Simulation summary

CoMn2SiO4 in Cm; r2SCAN+U; mean Bader basin volume (Co): 15.5 Å³; mean Bader basin volume (Mn): 12.2 Å³; mean Bader basin volume (Si): 2.8 Å³; mean Bader basin volume (O): 13.8 Å³
ordered CaGa0.2Al0.8Si in P-6m2; r²SCAN; mean Bader basin volume (Ca): 14.7 Å³; mean Bader basin volume (Ga): 23.3 Å³; mean Bader basin volume (Al): 13.8 Å³; mean Bader basin volume (Si): 35.9 Å³
Ta2NbRh in Fm-3m; r²SCAN; mean Bader basin volume (Ta): 15.4 Å³; mean Bader basin volume (Nb): 16.4 Å³; mean Bader basin volume (Rh): 19.3 Å³
MgIn2CrF6 in I4/mmm; r2SCAN+U; mean Bader basin volume (Mg): 4.5 Å³; mean Bader basin volume (In): 23.3 Å³; mean Bader basin volume (Cr): 10.0 Å³; mean Bader basin volume (F): 13.5 Å³